Ti3Si3N8 (P-6), on the lattice of Ge3Si3N8 by HSE03 -> computed smallest direct gap 3.328 eV
hexagonal molybdenum phosphide, -3% biaxial strain in the (0001) plane, other dimensions held by r2SCAN -> N(E) within ~0.2 eV of E_F 0.312 states/eV per atom, Fermi-surface average of v_F 7.385 10⁵ m/s
ordered Mg0.75Zn0.25S (Cmmm, No. 65) by HSE06@PBE -> computed bandgap 2.3 eV
ReMoS3Se (P3m1, No. 156) by PBE (remark: doubtful: it includes the strain energy of another functional's geometry) -> ΔH_f -0.5 eV atom⁻¹
KScSn2O6 (Amm2, No. 38), on the lattice of KScTi2O6 by r2SCAN -> m_e* 0.31 m₀
ScGaO3 (R3c) by SCAN -> computed smallest direct gap 4.551 eV
21R-SiC (R3m) by PBE+D3(BJ) -> m_h* (harmonic average over directions) 0.635 m₀; vs measured: SiC (α, P63mc): hole mass = 1 m_e (weighted average)
Fe2RhCo (Cmmm, No. 65), +1.5% biaxial strain in the (100) plane by PBE -> N(E) within ~0.2 eV of E_F 0.806 states/eV per atom, spin polarization around the Fermi energy -66.67 %, largest local spin magnetic moment μ_spin 3.015 μB
Ba2Hf2N3H3 (P-4m2, No. 115) by PET-MAD-S 1.6 (machine-learned potential) -> ΔH_f -1.1 eV atom⁻¹
delafossite copper indium oxide, -2% uniaxial strain along [0001] by PET-OMat-S+D3(BJ) (machine-learned potential) -> ΔE vs. the undeformed cell 4.147 meV per atom, uniaxial tensile stress (negative in compression) -4.772 GPa
InGaAlN3 (P3m1, No. 156), +1.5% biaxial strain in the (0001) plane by PBEsol -> computed smallest direct gap 0.597 eV
Sn5O6 (P21/c, No. 14), -2% uniaxial strain along [001] by PBE+D3(BJ) -> mean atomic volume 17 Å³/atom
Li2TaNbO6 (R-3) by PBE -> mean atomic volume 11 Å³/atom
Ca2Mn2N (P4/mmm), -0.5% biaxial strain in the (001) plane by PBE -> net spin moment 0.0 Bohr magnetons per atom
IrO2 (iridium oxide), freestanding sheet, +2% biaxial strain in its plane by PBEsol -> vacuum work function 6.3 eV
LiNbO3-type lithium tantalate, +1% uniaxial strain along [11-20], other dimensions held by PBE0@PBE -> computed smallest direct gap 6.296 eV; vs measured: unstrained LiTaO3 (R3c): smallest direct gap = 4.9 eV (298 K)
CdBiO2Cl (Cmcm, No. 63) by r2SCAN+rVV10 -> computed bandgap 2.1 eV
Be2Ge (Fm-3m, No. 225), +2.25% biaxial strain in the (110) plane by PBEsol (remark: without LO-TO splitting) -> highest optical phonon frequency at Γ 377 cm-1
Sr2NbAuO6 (Fm-3m) by PBE -> ΔH_f -2.1 eV atom⁻¹
Cs2AgSbBr6 (P4/mmm), P4/mmm order with 33% unlike pairs by PET-MAD-S 1.6 (machine-learned potential) -> mean atomic volume 36 Å³/atom
WS2 (tungsten disulfide), freestanding sheet by LDA (remark: without LO-TO splitting) -> highest optical phonon frequency at Γ 443 cm-1
Mn3FeSiO7 (P63, No. 173) by PBE+U -> ΔH_f -2.2 eV atom⁻¹
ordered Si0.5Ge2.5N4 (R-3m, No. 166) by SevenNet-l3i5 (machine-learned potential) -> B_0 231 GPa
ordered Si0.5Ge0.3Sn0.2 (R3m, No. 160), -1.5% biaxial strain in the (0001) plane by PET-OMat-S (machine-learned potential) -> ΔE vs. the undeformed cell 4.637 meV per atom, average of the two in-plane principal stresses (tension taken as positive) -2.114 GPa
AlNbSe2Te2, freestanding sheet by HSEsol -> computed bandgap 0.0 eV
Li2TiSiO5 (P4/nmm), -0.75% biaxial strain in the (001) plane by PBEsol -> lowest Γ-point phonon frequency excluding acoustic modes (imaginary reported as negative) -30.79 cm-1, ⟨ε_∞⟩ 3.578, polarization-averaged long-wavelength refractive index 1.892, birefringence (n_e − n_o) -0.064
MgSiO3 (R32), +2.4% uniaxial strain along [1-100], other dimensions held by PBE -> m_e* 0.37 m₀
beta-stannous fluoride (P212121, No. 19), +1% uniaxial strain along [100] by GLLB-SC -> computed bandgap 5.3 eV
ordered AlP0.75Sb0.25 (Cm, No. 8) by r2SCAN -> mean atomic volume 23 Å³/atom
GaS (gallium(II) sulfide) (F-43m, No. 216) by r2SCAN -> computed bandgap 0.0 eV; vs measured: GaS (phase not stated): band gap = 2.5 eV (indirect, bulk)
S (sulfur) (Pmma, No. 51) by PBEsol -> N(E) within ~0.4 eV of E_F 0.431 states/eV per atom
Pt2RuCoSi4 (Pm, No. 6), at 12 GPa by MACE-MPA-0 (machine-learned potential) -> mean atomic volume 13 Å³/atom